RPBE ΔSCF on r2SCAN+rVV10 geometries predicts that a surface Ir atom (bonded to 9 Ir, and to Cl and W of the adsorbate; 0.1 Å above the adsorbate-free surface's top heavy atom) beside reacted WOCl4 (split into Cl3OW (on Ir) and Cl (on Ir)) on bare Ir(111) slab (0.98 nm⁻² coverage) (remark: its lab check passed, but had no case like this; other products may be lower) has an Ir 4f7/2 core-level binding energy relative to E<sub>F</sub> (calibrated against one experimental peak) of 60.52 eV and a XPS chemical shift of Ir 4f7/2 from the substrate component of -0.29 eV.